ordered AlAs0.875Sb0.125 (Cm), neutral vacant As site (Va_As) (site 1 of 7), pure-element reservoirs, 48-atom supercell; r2SCAN (remark: doubtful); defect formation energy: 4.4 eV